DFT results

thermal ALD of NiSi2 on Si-terminated NiSi2(111) using NiCp2 followed by SiH3CH3, doses: 10 Pa for 2 s then 100 Pa for 10 s, with 5 s purges
functional: a mean-field microkinetic model on r2SCAN+rVV10//rev-vdW-DF2 (worse than guessing on published processes)
remark: this model missed its lab check; growth from the precursor alone may be false; the model has no sink for the precursor's carbon, so any that stays limits growth; saturation is unsure, as dense layers rebuild the surface; no growth of NiSi2, with solid SiC favoured; that may be false, as this functional puts deposition too far uphill; not yet steady
net GPC (Ni, 100 °C): 0.033 atoms/nm²
net GPC (Si, 100 °C): 0.00 atoms/nm²
net GPC (Ni, 200 °C): 0.00 atoms/nm²
net GPC (Si, 200 °C): 0.00 atoms/nm²